Computed values

tetragonal Cu$_3$CdSn$_2$O$_6$ (P4mm)
functional: vdW-DF2
density of states within about 0.4 eV of the Fermi level: 0.257 states/eV per atom